Calculated properties

Formula  Symmetry  Case  Method  Remark  Result
indium gallium zinc oxide  #10  N_{O}-Si_{Ga} associate, Ga and Zn ordered in rows, charge 0, C1 symmetry, atom: the defect's Si, with 3 O and 1 N as neighbours  r2SCAN  -  largest principal self-force constant with all other atoms frozen 41.3 eV/Å²; intermediate principal value of the onsite force-constant tensor Φ_ii (all other atoms clamped) 37.1 eV/Å²; minimum principal value of the onsite force-constant tensor Φ_ii (all other atoms clamped) 30.7 eV/Å²
monoclinic zirconium oxide  -  C_{O}-Si_{Zr} associate, charge +4, at a 3-fold site of O, C1 symmetry, atom: the defect's Si, with 4 O and 1 C as neighbours  r2SCAN  -  largest principal self-force constant with all other atoms frozen 43.3 eV/Å²; intermediate principal value of the onsite force-constant tensor Φ_ii (all other atoms clamped) 30.0 eV/Å²; minimum principal value of the onsite force-constant tensor Φ_ii (all other atoms clamped) 22.3 eV/Å²
4H-SiC  P63mc  N on C's site next to a vacancy of Si, 4H polytype, charge -2, C1 but nearly Cs symmetry, atom: the defect's N, with 3 Si as neighbours  r2SCAN  -  largest principal self-force constant with all other atoms frozen 30.7 eV/Å²; intermediate principal value of the onsite force-constant tensor Φ_ii (all other atoms clamped) 30.0 eV/Å²; minimum principal value of the onsite force-constant tensor Φ_ii (all other atoms clamped) 10.5 eV/Å²
diamond cubic elemental silicon  #227  Te_{Si}-F_{i} associate, charge +1, C3v symmetry, atom: the defect's F, with 1 Si as neighbours  r2SCAN  -  largest principal self-force constant with all other atoms frozen 17.8 eV/Å²; intermediate principal value of the onsite force-constant tensor Φ_ii (all other atoms clamped) 4.98 eV/Å²; minimum principal value of the onsite force-constant tensor Φ_ii (all other atoms clamped) 4.91 eV/Å²
sapphire (aluminium oxide)  -  Si_{Al}-H_{i} associate, charge -1, C3 symmetry, atom: the defect's H, with 1 Si and 1 Al as neighbours  r2SCAN  -  largest principal self-force constant with all other atoms frozen 29.1 eV/Å²; intermediate principal value of the onsite force-constant tensor Φ_ii (all other atoms clamped) 6.11 eV/Å²; minimum principal value of the onsite force-constant tensor Φ_ii (all other atoms clamped) 6.07 eV/Å²; harmonic zero-point energy difference (H minus D) 96 meV
wurtzite gallium(III) nitride  -  Si_{N}, charge 0, Cs but nearly C3v symmetry, atom: the defect's Si, with 4 Ga as neighbours  r2SCAN  -  largest principal self-force constant with all other atoms frozen 21.2 eV/Å²; intermediate principal value of the onsite force-constant tensor Φ_ii (all other atoms clamped) 17.7 eV/Å²; minimum principal value of the onsite force-constant tensor Φ_ii (all other atoms clamped) 14.3 eV/Å²
monoclinic hafnium dioxide  -  Ti_{Hf}-N_{i} associate, charge -1, at a 3-fold site of O, C1 symmetry, atom: the defect's N, with 1 O, 1 Ti and 2 Hf as neighbours  r2SCAN  the structure may be metastable in r2SCAN  largest principal self-force constant with all other atoms frozen 30.2 eV/Å²; intermediate principal value of the onsite force-constant tensor Φ_ii (all other atoms clamped) 16.1 eV/Å²; minimum principal value of the onsite force-constant tensor Φ_ii (all other atoms clamped) 9.90 eV/Å²
h-boron nitride  -  C_{B}, at the measured lattice, charge +1, D3h symmetry, atom: the defect's C, with 3 N as neighbours  r2SCAN  -  largest principal self-force constant with all other atoms frozen 63.8 eV/Å²; intermediate principal value of the onsite force-constant tensor Φ_ii (all other atoms clamped) 63.4 eV/Å²; minimum principal value of the onsite force-constant tensor Φ_ii (all other atoms clamped) 20.9 eV/Å²
wurtzite zinc(II) oxide  -  N_{O}-N_{O} associate, charge +2, C1 symmetry, atom: one of the defect's two N, with 1 N and 2 Zn as neighbours  r2SCAN  the structure may be metastable in r2SCAN; the structure changed as it relaxed  largest principal self-force constant with all other atoms frozen 129.7 eV/Å²; intermediate principal value of the onsite force-constant tensor Φ_ii (all other atoms clamped) 3.03 eV/Å²; minimum principal value of the onsite force-constant tensor Φ_ii (all other atoms clamped) 2.43 eV/Å²
wurtzite AlN  P63mc  vacancy of Al next to interstitial H, charge 0, Cs symmetry, atom: the defect's H, with 1 N as neighbours  r2SCAN  the ground state's spin is unsure  largest principal self-force constant with all other atoms frozen 38.9 eV/Å²; intermediate principal value of the onsite force-constant tensor Φ_ii (all other atoms clamped) 3.14 eV/Å²; minimum principal value of the onsite force-constant tensor Φ_ii (all other atoms clamped) 3.12 eV/Å²; harmonic zero-point energy difference (H minus D) 90 meV
α-quartz silicon dioxide  -  Ge_{Si}-H_{i} associate, charge -1, C1 symmetry, atom: the defect's H, with 1 O as neighbours  r2SCAN  the structure may be metastable in r2SCAN  largest principal self-force constant with all other atoms frozen 37.9 eV/Å²; intermediate principal value of the onsite force-constant tensor Φ_ii (all other atoms clamped) 3.40 eV/Å²; minimum principal value of the onsite force-constant tensor Φ_ii (all other atoms clamped) 2.16 eV/Å²; harmonic zero-point energy difference (H minus D) 87 meV
hafnium zirconate  #7  H_{i}, polar orthorhombic phase, Hf and Zr in alternate (001) planes, charge -1, C1 symmetry, atom: the defect's H, with 1 Zr, 2 Hf and 5 O as neighbours  r2SCAN  -  largest principal self-force constant with all other atoms frozen 8.91 eV/Å²; intermediate principal value of the onsite force-constant tensor Φ_ii (all other atoms clamped) 6.06 eV/Å²; minimum principal value of the onsite force-constant tensor Φ_ii (all other atoms clamped) 4.16 eV/Å²; harmonic zero-point energy difference (H minus D) 70 meV
beta-Ga2O3  C2/m  N on O's site next to N on O's site, charge 0, at a 3-fold site of O, C2h symmetry, atom: the other of the defect's two N, with 1 N and 3 Ga as neighbours  r2SCAN  -  largest principal self-force constant with all other atoms frozen 23.0 eV/Å²; intermediate principal value of the onsite force-constant tensor Φ_ii (all other atoms clamped) 22.8 eV/Å²; minimum principal value of the onsite force-constant tensor Φ_ii (all other atoms clamped) 20.1 eV/Å²
cubic diamond (carbon)  -  H_{i}, charge -1, D3d symmetry, atom: the defect's H, with 2 C as neighbours  r2SCAN  -  largest principal self-force constant with all other atoms frozen 21.1 eV/Å²; intermediate principal value of the onsite force-constant tensor Φ_ii (all other atoms clamped) 7.69 eV/Å²; minimum principal value of the onsite force-constant tensor Φ_ii (all other atoms clamped) 7.63 eV/Å²; harmonic zero-point energy difference (H minus D) 94 meV
2H-MoS2  P63/mmc  C on S's site, 2H polytype, at the measured lattice, charge 0, C3v symmetry, atom: the defect's C, with 3 Mo as neighbours  r2SCAN  -  largest principal self-force constant with all other atoms frozen 16.2 eV/Å²; intermediate principal value of the onsite force-constant tensor Φ_ii (all other atoms clamped) 15.7 eV/Å²; minimum principal value of the onsite force-constant tensor Φ_ii (all other atoms clamped) 14.3 eV/Å²
cubic indium sesquioxide  -  H_{i}-O_{i} associate, charge +1, C1 symmetry, atom: the defect's O, with 1 H, 1 O and 2 In as neighbours  r2SCAN  -  largest principal self-force constant with all other atoms frozen 27.5 eV/Å²; intermediate principal value of the onsite force-constant tensor Φ_ii (all other atoms clamped) 15.4 eV/Å²; minimum principal value of the onsite force-constant tensor Φ_ii (all other atoms clamped) 4.19 eV/Å²